Calculated properties

crystal & functional & remark & valence offset (film less substrate) [eV] & conduction offset (film less substrate) [eV] \\
\hline
P42/mnm CoF2(100) on P-4m2 AlInP2(112) [zincblende (110)] & r2SCAN+rVV10 with HSE06 band edges & - & -2.24 & 0.543 \\
Fm-3m PbSe(100) on R-3m KLaS2(10-14) & r2SCAN+rVV10 with HSE06 band edges & - & 2.01 & -1.13 \\
trigonal BaMg$_{2}$Sb$_{2}$ (10$\bar{1}$1)/trigonal La$_{2}$O$_{2}$S (01$\bar{1}$1) interface & r2SCAN+rVV10 with HSE06 band edges & - & 2.03 & -0.890 \\
cubic Pr$_{2}$O$_{3}$ (110)/tetragonal CuGaS$_{2}$ (101) interface & r2SCAN+rVV10 with HSE06 band edges & 4f levels left out & -1.38 & 1.48 \\
cubic NaBr (100)/orthorhombic SrHfO$_{3}$ (010) interface & r2SCAN+rVV10 with HSE06 band edges & - & 1.01 & 0.604 \\
hexagonal ZnS (10$\bar{1}$0) [4H polytype]/orthorhombic SrH$_{2}$ (001) interface & r2SCAN+rVV10 with HSE06 band edges & - & 0.762 & -0.00676 \\
tetragonal Si$_{3}$Ge (112) [diamond structure (110)]/cubic KBr (100) interface & r2SCAN+rVV10 with HSE06 band edges & - & 1.85 & -2.84 \\
hexagonal CdS (0001)A/rhombohedral Sb$_{2}$Te$_{2}$Se (0001) interface & r2SCAN+rVV10 with HSE06 band edges & - & -0.839 & 1.15 \\
cubic CaSe (100)/rhombohedral CdCN$_{2}$ (11$\bar{2}$0) interface & r2SCAN+rVV10 with HSE06 band edges & - & 0.630 & -0.121 \\
P-3m1 BaMg2As2(10-11) on C2/m SrBi2O4(100) & r2SCAN+rVV10 with HSE06 band edges & - & 2.18 & 0.225 \\
trigonal MgCl$_{2}$ (0001)/orthorhombic K$_{2}$PtS$_{2}$ (011) interface & r2SCAN+rVV10 with HSE06 band edges & - & -5.30 & -0.706 \\
orthorhombic FeP$_{2}$ (101)/cubic InP (110) interface, lattice match 2 & r2SCAN+rVV10 with HSE06 band edges & - & -0.0731 & 0.159 \\